Computed values

At the PBE0@PBE level, ordered CsCl0.5Br0.5 in P4mm, no. 99 (biaxially strained by -1% in the (001) plane) shows a calculated min. direct gap of 6.376 eV.